Simulation summary

We ran HSE06 on Ag4NiAu in P4/mmm and found that its bulk elastic modulus is 109 GPa.
We ran PBEsol on InLuSe2 in No. 166 and found that its bulk elastic modulus is 44 GPa.
We ran r2SCAN on Bi4Mg5Ca in No. 164 and found that its bulk elastic modulus is 40 GPa.
We ran LDA on GaAg2BS4 in No. 82 and found that its bulk elastic modulus is 96 GPa.
We ran PBEsol on ordered Mg2Sn0.5Si0.5O4 in No. 82 and found that its bulk elastic modulus is 103 GPa.
We ran rev-vdW-DF2 on Cs2KIrBr6 in Fm-3m and found that its bulk elastic modulus is 19 GPa.
We ran PBEsol on In4Au3 in No. 166 and found that its bulk elastic modulus is 72 GPa.
We ran r2SCAN on Pd7Co in No. 225 and found that its bulk elastic modulus is 182 GPa.